Computed values

When a Zn atom (neighbours O at 1.91, 1.98, 2.01 and 2.09 Å; nearest metal Zn at 3.11 Å; 2.3 Å from the defect) at an O vacancy (charge +2; the missing O was bonded to 2 In and 1 Zn; nearest metals In at 2.0 Å, In at 2.1 Å, Zn at 2.3 Å, Ga at 3.1 Å and Zn at 3.2 Å) in low-density amorphous InGaZnO4 (5.24 g/cm³) is calculated with HSE06 ΔSCF on r2SCAN geometries (remark: not checked against measurements; a learned potential made the glass; includes a lasting rearrangement of the glass; without the cell's charged background, about 0.2 eV higher per unit of positive charge), the core-level Zn 2p binding-energy shift (relative to its element's mean in the defect-free film) is 0.14 eV.